First-principles data

Crystal  Theory  Nearest-neighbor Hf distance at the lowest-energy site [Å]  zad − z_top(clean) at the lowest-energy site [Å]  abs(μ_spin) on the adatom (Hirshfeld, lowest site) [μB]  Relative energy of the hcp site with respect to the fcc site [eV]
individual Pd atom on the (0001) surface of Hf  PBEsol  2.61  1.86  0.00  0.255